a free-standing (111) film of 3 cation layers cut from polar orthorhombic (Pca21) HfO2 (polar axis c, with 4 H2O taken up on each face per 45 Å² cell) was studied in r2SCAN on r2SCAN+rVV10 geometries (remark: not checked against measurements), where its parent-crystal ΔE vs. bulk monoclinic (P21/c) equals 61.7 meV per cation.

Within one-shot HSE06 on r2SCAN+rVV10 orbitals and geometries, a freestanding ZrO₂ membrane with (010) faces and 5 cation layers, derived from the centrosymmetric Pbcn polymorph (Miller indices referred to a 5.0 × 5.6 × 5.2 Å cell, clean surface) (remark: not checked against measurements) is found to have a parent-crystal ΔE vs. bulk monoclinic (P21/c) of 108.6 meV per cation.

Within one-shot HSE06 on r2SCAN+rVV10 orbitals and geometries, a Pca2_1 Hf₀.₅Zr₀.₅O₂ (001) slab in vacuum (6 cation layers) (polar c axis, alternating Hf and Zr planes, 4 H₂O adsorbed on each surface per 26 Å² cell, surfaces labeled by the as-cut polarization) (remark: not checked against measurements) is found to have a parent-crystal ΔE vs. bulk monoclinic (P21/c) of 66.7 meV per cation.